formula & space group & case & functional & result \\
\hline
monoclinic SnTa$_2$O$_6$ & C2/m & (110) facet, 7.1 Å slab & HSE06 & ionization energy 6.35 eV \\
monoclinic Nb$_2$Ta$_2$As$_5$P$_3$ & Cm & point defect V$_\text{P}^{×}$ (next to 3 As, 3 Nb and 2 Ta), periodic cell with 36 atoms & HSE06 & calculated gap between filled and empty levels 0.000 eV \\